PET-OMat-S (machine-learned potential) predicts that Ta5Ti2C7 [R-3m, rhombohedral] has a formation energy from the elements of -0.7 eV atom⁻¹.
LDA predicts that a (001)-cut slab of MgCu4P2 (approximately 9 Å thick, indexed in the unit cell of the ordered structure) has a DOS within ~0.2 eV of EF of 0.164 states/eV per atom.
r²SCAN gives a (010) film of CaAuZn2 (about 10 Å thick (on the ordered crystal's own axes), with Li for the outermost Ca) (remark: doubtful) a DOS within ~0.2 eV of EF of 0.355 states/eV per atom.
r²SCAN gives a chlorine-for-fluorine substitution in barium hexafluoridorhodate(IV) (BaRhF6) [R-3m, rhombohedral] (1 of 18 replaced) a lattice parameter a of 7.721 Å, a unit cell dimension c of 7.256 Å, an average distance from the dopant site to its nearest neighbor of 2.191 Å and a volumetric strain based on volume per atom of 5.120 %.
r²SCAN predicts that a (0 0 1)-oriented WRu2 surface [I4_1/amd, tetragonal] (17.6 Å thick layer) has an average distance from each atom to its closest neighbor of 2.652 Å, a z_max − z_min of the slab's atomic positions of 15.67 Å and a minimum nearest-neighbour distance of 2.583 Å.
PBEsol gives Sr substituting for Ir in IrN2 [P21/c] (1 in 12) a lattice parameter a of 4.873 Å, a unit-cell parameter b of 4.920 Å, a unit cell dimension c of 4.899 Å, an average bond length at the dopant site (6 nearest neighbors) of 2.362 Å and a volumetric strain based on volume per atom of 4.010 %.
r²SCAN+D3(BJ) predicts that a tin-for-niobium substitution in Mg2ScNbO6 [R3, rhombohedral] (1 of 4 replaced) has a cell spin magnetic moment of 1 μ_B and a largest local spin magnetic moment μ_spin of 0.118 μ_B.
LDA gives the (001) surface of MgBi2 [C2/m] (8.6 Å film) (remark: doubtful) a DOS within ~0.2 eV of EF of 0.447 states/eV per atom.
BLYP predicts that Sr2Au4CuSi3 [P-4m2, tetragonal] has a DOS within ~0.4 eV of EF of 0.350 states/eV per atom.
r²SCAN+rVV10 predicts that TaSn2 [I4/mcm, tetragonal] has a DOS within ~0.4 eV of EF of 0.524 states/eV per atom.
r²SCAN gives Au16Al7Ge [P4/mmm] (far pair) a minimum distance between the two germanium atoms of 6.755 Å.
r²SCAN gives a silicon-for-oxygen substitution in ruthenia (RuO2) [Pa-3, cubic] (doped with 3.12% silicon) a lattice parameter a of 4.873 Å, an average bond length at the dopant site (3 nearest neighbors) of 2.063 Å and a volumetric strain based on volume per atom of 2.161 %.
PBEsol gives a (0 1 0)-oriented MgZn4Se4Te surface [Imm2, orthorhombic] (8.2 Å thick layer) a theoretical smallest direct gap of 1.682 eV.
r²SCAN+SOC predicts that a (1 1 0)-oriented MgHfZrAg surface [P4mm, tetragonal] (11.1 Å thick layer) (remark: doubtful: it includes the strain energy of another functional's geometry) has a surface formation energy of 1.6 J m⁻².
HSE12 predicts that a (11-20)-oriented Sr2TeBr2 surface [P-3m1, trigonal] (9.5 Å thick layer) has a theoretical smallest direct gap of 3.861 eV.
PBEsol predicts that MgAu2Sn [P4/mmm, tetragonal] has a DOS within ~0.4 eV of EF of 0.334 states/eV per atom.